Calculated properties

Q: What does DD-PBE0 on HSE06 geometries give for the complex formed by boron replacing gallium and calcium replacing gallium (B_Ga–Ca_Ga) in GaN (charge 0, spin 1/2, about Cs symmetry, nucleus: Ga with 4 N at 1.92 to 2.02 Å, 5.25 Å from the atom with the most spin, mean of 2 alike)?
A: The quadrupole coupling eQVzz/h of ⁶⁹Ga is 18.1 MHz and the net spin on the atom (in its Voronoi cell) is 0.000 electrons.

Q: What does r²SCAN molecular dynamics give for the recoil ejection of F from the surface of AlN(0001), with NH2 on three in four of the top Al atoms and NH3 on the rest, then modified (NH2 replaced by F: 1.0 per nm²) (single recoil event of 9.106 eV, F knocked outward at 0° to the surface normal, starting 0.80 Å below the highest atom, 1 F-Al bond to the substrate, 1.00 nm² supercell at 0 K)?
A: The gain in potential energy (at 47.51 fs) is 5.15 eV and the gain in potential energy (at 54.99 fs) is 5.39 eV.

Task: estimate the DD-r²SCAN result for interstitial B in alpha-quartz SiO2 (space group P3221) (net spin 0 μB at charge +3 and 1 μB at charge +2) (remark: one charge is never the lowest (negative U); an unsure charge correction).
Answer: transition level above valence band (+3/+2) 5.14 eV and transition level below conduction band (+3/+2) 5.44 eV

Task: estimate the DFT-HSE06 result for W substituting for Hf near the a-HfO2/a-SiO2 interface (0.3 Å deep in the a-HfO2 layer measured from interface 2, bonded to 7 O) (remark: one site in one model; not converged with the cell's size; this method missed its lab check).
Answer: transition level above valence band of amorphous SiO2 (+1/0) 3.71 eV and transition level below conduction band of amorphous SiO2 (+1/0) 3.76 eV

Task: estimate the r²SCAN with a full core hole result for a hydroxyl's O at interstitial H (charge +1) in non-crystalline In–Ga–Zn oxide with [In]:[Ga]:[Zn] = 2:3:1 (remark: such values missed their lab check; a learned potential made the glass; some sites aren't minima in HSE06; some sites include a lasting rearrangement of the glass).
Answer: shift of the centroid of the O K-edge absorption (relative to the same atom without the defect, mean over the 6 sites where it's bonded to 3 In) 0.92 eV, shift of the centroid of the O K-edge absorption (relative to the same atom without the defect, mean over the 9 sites where it's bonded to 1 In and 1 Ga) 0.90 eV, shift of the centroid of the O K-edge absorption (relative to the same atom without the defect, mean over the 3 sites where it's bonded to 1 In and 2 Ga) 1.19 eV and shift of the centroid of the O K-edge absorption (relative to the same atom without the defect, mean over the 4 sites where it's bonded to 1 In, 1 Ga and 1 Zn) 0.82 eV

Q: What does r²SCAN ΔSCF give for a vacancy of Zn next to a vacancy of Zn in zinc-blende ZnS (space group F-43m) (charge -2, atom: Zn with 3 S at 2.25 to 2.28 Å, 4.1 Å from the defect) (remark: such values missed their lab check, which had only other elements)?
A: The core-level Zn 2p binding-energy shift (relative to the perfect crystal) is 0.21 eV, the initial-state part of the Zn 2p shift (relative to the perfect crystal) is 0.18 eV and the final-state (screening) part of the Zn 2p shift (relative to the perfect crystal) is 0.03 eV.

Task: estimate the RPBE on rescaled r²SCAN geometries result for a suspended 1.04 nm diameter [100]-oriented nanowire of TiSi2 (space group Cmcm) (21-atom Ti7Si14 repeat unit, axial transport at 300 K) (remark: not checked against measurements).
Answer: ballistic conductance 5.62 G₀, ballistic conductance per cross-sectional area 0.506 ×10¹⁵ S/m², ratio to the bulk's ballistic conductance per area 1.42 and ratio to the bulk's conductivity (at the same constant relaxation time) 1.15

Task: estimate the DLPNO-CCSD(T)/CBS//B3LYP-D4 plus ωB97M-V/SMD solvation result for the aqueous cleavage of the Ge-H bond of GeH3-H by NH2O⁻ (3 further explicit waters, etchant at 1 mol/L, direct path with no adduct) (remark: this method missed its lab check; a lower path may exist; ωB97M-V's barriers for Ge and SiGe are far above those from measured etch rates).
Answer: Gibbs energy barrier at 25 °C (largest rise from the reactants or any minimum reached first) 127.2 kJ/mol and log10 of the Eyring rate per bond in s⁻¹ (25 °C, 1 mol/L of etchant) -9.5

Q: What does harmonic transition-state theory on RPBE//rev-vdW-DF2 give for the dissociation of adsorbed SiI3CH3 into adsorbed CH3 and SiI3 on the Si-terminated Mo5Si3(110) surface (remark: only an estimate, as no saddle converged; the reactant is unbound in this method, so this means little)?
A: The log10 of the forward rate constant in s⁻¹ (200 °C) is 2.8, the log10 of the forward rate constant in s⁻¹ (300 °C) is 4.5 and the log10 of the forward rate constant in s⁻¹ (400 °C) is 5.6.

Task: estimate the r²SCAN-D4/SMD//B3LYP-D4 result for the aqueous oxidation of the Si-Si bond of SiH(OSiH3)2-SiH3 (a cluster model of silicon's native oxide) by peracetic acid with HF (3 further explicit waters, etchant at 1 mol/L, its parts already together, multistep oxidation) (remark: this method missed its lab check).
Answer: Gibbs energy barrier at 25 °C (largest rise from the reactants or any minimum reached first) 60.3 kJ/mol and log10 of the Eyring rate per bond in s⁻¹ (25 °C, 1 mol/L of preassociated etchant) 2.2

Task: estimate the DFT-r2SCAN result for interstitial N atom in the vicinity of the a-Al2O3/a-InGaZn4O7 interface (1.7 Å into the amorphous InGaZn4O7 from interface 1, bonded to 1 Al + 2 O at charge +3, bonded to 1 O + 3 Zn at charge -1, Fermi level at the VBM of amorphous InGaZn4O7, against N2 molecules) (remark: one site in one model; not checked against measurements).
Answer: formation energy (charge 0) 3.89 eV and formation energy (charge -1) 5.71 eV

Q: What does r²SCAN ΔSCF on r²SCAN+rVV10 geometries give for a surface Zn atom (bonded to 3 O; 1.5 Å below the adsorbate-free surface's top heavy atom) beside intact adsorbed MoF6 on hydroxylated wurtzite ZnO(0001), with 5.6 bridging OH per nm² (coverage 0.92 per nm²) (remark: its lab check passed, but had no case like this; the slab has an unscreened polarization field; partly dissociated, with a bond stretched by over 18%; the slab's own field lowers the top's lines by roughly 0.2 eV against the substrate's; its calibration, in a metal, may not carry over; a bond of the surface opens)?
A: The core-level Zn 2p3/2 binding energy (from the vacuum level of the adsorbate-free surface, calibrated to one measured line) is 1025.13 eV.

Q: What does PBEsol with a finer k-mesh on r²SCAN+rVV10 geometries give for a shorted capacitor of polar (Pca21) Hf0.5Zr0.5O2 (111) between Ir(111) electrodes (6 cation planes thick, ordered alloy, fcc Ir strained to fit the film, abrupt single-domain model, polarization counted from cubic fluorite, with 1/2 O added and 1/2 H added for each outermost cation at its top interface, at the top electrode) (remark: the same calculation in r2SCAN+rVV10 missed its lab check; includes any change in the interface's bonding)?
A: The change in the electron barrier on polarization switching (pointing away from the electrode minus toward it) is -0.31 eV.

Task: estimate the PBE0-D3(BJ)/SMD//B3LYP-D4 with 12 explicit outer waters result for the aqueous deprotonation step [Au(C3H3O4)(OH)]⁻ → [Au(C3H2O4)(OH)]²⁻ + H⁺ (ligand, in any protonation state: malonate) (remark: the same calculation in ωB97M-V/SMD missed its lab check; the method's mean absolute error on like measurements is 2.2 log units).
Answer: pKa at 25 °C 2.7

Task: estimate the PBEsol on rescaled r²SCAN geometries result for the phosphorus interstitial (P_i) in Mo3Si (space group Pm-3n) (P at its most stable position, relative to P2 gas) (remark: not checked against measurements).
Answer: solution energy (without zero-point energy) 4.08 eV and solution energy (with zero-point energy from r2SCAN) 4.13 eV

Q: What does PBE0-D3(BJ) on r²SCAN+rVV10 geometries give for one H2 molecule in amorphous WO3 network (single-cell bottleneck, center-to-nearest-atom distance 3.17 Å in the pristine glass, closest approach 3.09 Å between H and O) (remark: not checked against measurements; a learned potential made the glass; its cells are open ones, with large voids; a lower path may be missing; the top is approximate, as no saddle converged)?
A: The barrier to permeation (highest point of the easiest path through the glass, relative to the free gas) is -0.07 eV and the barrier to diffusion (highest point of the easiest path through the glass, relative to the lowest site) is 0.07 eV.

Task: estimate the r²SCAN with half a core hole result for an O atom (neighbours In at 2.06 Å (which has 6 O), In at 2.06 Å (5 O), In at 2.20 Å (6 O)) in non-crystalline In–Ga–Zn oxide with [In]:[Ga]:[Zn] = 4:1:1 (melt-quench model no. 5, without defects, 1 eV smearing, energy calibration from the experimental ZnO peak position) (remark: not checked against measurements; a learned potential made the glass).
Answer: peak cross-section of the O K-edge absorption (1st of 2 peaks) 1.11 Mb and peak cross-section of the O K-edge absorption (2nd of 2 peaks) 1.00 Mb

Task: estimate the DFT-HSE06 result for rhodium replacing silicon (Rh_Si) in 4H-SiC (space group P63mc) (4H polytype, charge 0, spin 1/2, on the hexagonal site of Si, about Cs symmetry, nucleus: C with 4 Si at 1.88 to 1.89 Å, 4.77 Å from the atom with the most spin, mean of 2 alike).
Answer: principal ¹³C hyperfine value (smallest in size) 9.70 MHz, principal ¹³C hyperfine value (middle in size) 9.74 MHz, principal ¹³C hyperfine value (largest in size) 13.8 MHz and core-polarization part of the isotropic ¹³C hyperfine coupling -1.22 MHz

Q: What does DLPNO-CCSD(T)/CBS//B3LYP-D4 plus ωB97M-V/SMD solvation give for the aqueous cleavage of the Si-H bond of Si(OSiH3)(SiH3)2-H (a cluster model of silicon's native oxide) by acid hydrolysis with H3O⁺ (direct mechanism with no adduct intermediate, 3 additional explicit waters, etchant concentration 1 mol/L) (remark: this method missed its lab check; a structure keeps a stray imaginary mode; probably too high, as the hydronium must stay beside the bond)?
A: The Gibbs energy barrier at 25 °C (largest rise from the reactants or any minimum reached first) is 140.6 kJ/mol and the log10 of the Eyring rate per bond in s⁻¹ (25 °C, 1 mol/L of etchant) is -11.8.

Task: estimate the r²SCAN+rVV10 result for the reaction O-AlMe(OiPr)* + O3 → O-AlMe(OCMe2-OOOH)* (oxidant's insertion; following O-H* + AlMe2(OiPr) → O-AlMe(OiPr)* + CH4; the grafted Al is bonded to one O and one OH of the surface) on hydroxylated α-Al2O3(0001), with 15.3 bridging OH per nm² (1.37 nm² cell).
Answer: zero-point correction to the transition-state energy (relative to the separated reactants) -0.06 eV and zero-point correction to the reaction energy (from the separated reactants to the product) 0.10 eV

Q: What does DD-RSH-CAM give for strontium replacing boron (Sr_B) in Al7BN8 (space group Cm) (alloy with ordered site occupancies) (remark: a charge may not be stable; this method missed its lab check on levels)?
A: The emission width at 300 K (electron capture at charge 0) is 0.66 eV.

Q: What does PBEsol ΔSCF on r²SCAN+rVV10 geometries give for a Si atom (bonded to 3 O and C) of intact adsorbed SiMe(OMe)3 on clean Cu(111) (surface concentration Γ = 1.14 nm⁻²) (remark: its lab check passed, but had no case like this; the hole is probably overscreened in this small cell)?
A: The core-level Si 2p3/2 binding energy (from the Fermi level, calibrated to one measured line) is 102.46 eV.

Task: estimate the RPBE//rev-vdW-DF2 result for NiCp(NO) adsorbed on Si-terminated NiSi2(111) precovered with 7.8 Cl per nm² (A = 1.15 nm²) (remark: the same calculation in rev-vdW-DF2 missed its lab check on clean surfaces; an adsorbed state may be short-lived).
Answer: adsorption energy (negative if bound) 0.13 eV

Q: What does ωB97M-V/SMD//B3LYP-D4 give for OH⁻(aq) with N(CH3)4⁺(aq) cleaving the Si-Si bond of Si(OH)-Si at a corner of a ten-atom silicon cluster capped with H modelling a (111) surface (direct reaction with 1 M pre-associated etchant without forming an adduct, 3 extra explicit solvent waters) (remark: this method missed its lab check; a lower path may exist)?
A: The Gibbs energy barrier at 25 °C (largest rise from the reactants or any minimum reached first) is 68.1 kJ/mol and the log10 of the Eyring rate per bond in s⁻¹ (25 °C, 1 mol/L of preassociated etchant) is 0.9.